Computed values

Calculations on gaseous WO2(NEt2)2⁺ (doublet, cation of: bis(diethylamido)dioxotungsten) with ωB97X-D3(BJ) yield a W Hirshfeld charge of 0.82 e, a charge on each oxygen atom by Hirshfeld partitioning of -0.31 e, a least positive Hirshfeld charge on one diethylamido ligand of 0.25 e, a most positive Hirshfeld charge on one diethylamido ligand of 0.56 e, a Hirshfeld N_α − N_β for the W atom of -0.05 and a minimum O atomic spin population (Hirshfeld) of 0.00.